According to PBEsol on HSE06 geometries, the N_C–V_Si pair in 4H-SiC (4H polytype, charge -2, spin 1/2, on the hexagonal site of C and the quasi-cubic site of Si, about C1 symmetry) has an integrated spin density summed over all C sites of 0.91 electrons, an integrated spin density summed over all N sites of 0.01 electrons and an integrated spin density summed over all Si sites of 0.09 electrons.